Simulation summary

interstitial Au solute atom in hydrogen-containing amorphous silicon nitride (SiN:H, 20% H), charge +3, Fermi level at mid-gap, mean over cells' lowest sites by DD-PBE0 on r2SCAN geometries (remark: not checked against measurements; the glass is a bond-switching model; the guest binds to a flaw of the glass in some cells) => solution energy relative to a free gold atom 2.43 eV